Within SevenNet-l3i5+D3(BJ) (machine-learned potential), Ba4PBiO in I4mm, No. 107 (under +0.75% shear between [100] and [001]) is found to have a ΔE vs. the undeformed cell of -0.984 meV atom⁻¹ and a shear stress σs of -0.173 GPa.
Within PBEsol, chalcopyrite CuInSe2 (-0.8% uniaxial deformation along [110]) is found to have a ΔE vs. the undeformed cell of 0.295 meV atom⁻¹ and a uniaxial tensile stress (negative in compression) of -0.499 GPa.
Within PET-OMat-S (machine-learned potential), half-Heusler HfPdSn in F-43m (+1.2% biaxial strain in the (111) plane) is found to have a ΔE vs. the undeformed cell of 4.157 meV atom⁻¹ and a half-trace of the in-plane stress tensor (compression negative) of 2.552 GPa.
Within EAM (force field), ordered W0.8Mo0.2 in Fmmm, No. 69 (uniaxial [010] strain of +2.4%, laterally clamped) is found to have a ΔE vs. the undeformed cell of 13.76 meV atom⁻¹ and a uniaxial tensile stress (negative in compression) of 11.33 GPa.
HgIn4Sb4S in R3m, No. 160 (-1% uniaxial deformation along [1-100]) was studied in HSE06, where its ΔE vs. the undeformed cell equals 0.710 meV atom⁻¹ and its uniaxial tensile stress (negative in compression) equals -0.664 GPa.
Within PBEsol, wurtzite BeO in P63mc, No. 186 (under biaxial strain of +1% in the (10-10) plane) is found to have a ΔE vs. the undeformed cell of 1.898 meV atom⁻¹ and a half-trace of the in-plane stress tensor (compression negative) of 4.761 GPa.
K2AgSbO4 in I-4 (+2% biaxial strain in the (001) plane) was studied in PBEsol, where its ΔE vs. the undeformed cell equals 3.098 meV atom⁻¹ and its half-trace of the in-plane stress tensor (compression negative) equals 1.424 GPa.
AlBN2 in Pmn21, No. 31 (under biaxial strain of -1.5% in the (001) plane) was studied in PBEsol, where its ΔE vs. the undeformed cell equals 7.121 meV atom⁻¹ and its half-trace of the in-plane stress tensor (compression negative) equals -9.516 GPa.